[r²SCAN] Sc2ZrIr (space group Pnma): EFG tensor eigenvalue Vzz for Ir = 33.2 ×10²¹ V/m², η of the EFG at Ir = 0.51, unsigned quadrupole coupling constant (QCC) of Ir = 654 MHz, frequency of the uppermost Ir NQR line = 341 MHz
[r2SCAN with HSE06 band edges] AlVO4 (space group I-4), V on Al's site (remark: further charges may be stable): E(2+/+) - E_VBM = 1.77 eV, E_CBM - E(2+/+) = 3.25 eV, E(+/0) - E_VBM = 2.89 eV, E_CBM - E(+/0) = 2.13 eV
[r2SCAN+rVV10 with HSE06 band edges] BiTeI/BiTeCl heterobilayer (remark: this method failed a lab check: barrier for holes): valence band discontinuity ΔEv (positive if higher in the bottom layer) = -0.884 eV
[r²SCAN] IrAsP (space group P21/c), 193Ir Mössbauer spectrum: electric quadrupole splitting at the iridium nucleus = 3.38 mm/s, EFG tensor eigenvalue Vzz for Ir = 20.6 ×10²¹ V/m², η of the EFG at Ir = 0.65
[r²SCAN] monoclinic OsSbSe (space group P2₁/c): EFG tensor eigenvalue Vzz for Os = -13.0 ×10²¹ V/m², η of the EFG at Os = 0.13, unsigned quadrupole coupling constant (QCC) of Os = 270 MHz, frequency of the uppermost Os NQR line = 135 MHz
[HSE06+SOC] Sc3PbB (space group Pm-3m): intrinsic Seebeck coefficient at room temperature with DOS scattering = -32 μV/K, intrinsic Seebeck coefficient at 600 K with DOS scattering = -17 μV/K, intrinsic Seebeck coefficient at 900 K with DOS scattering = 2 μV/K
[r²SCAN] monoclinic Ba₃BiRuIrO₉ (space group Cc): η of the EFG at Bi = 0.15, η of the EFG at Ru = 0.73
[r2SCAN+rVV10 with HSE06 band edges] I-42d AgAlTe2(101) on R-3m GeSb2Te4(0001) (remark: this method missed its lab check): conduction band discontinuity ΔEc (positive if higher in the film) = 1.28 eV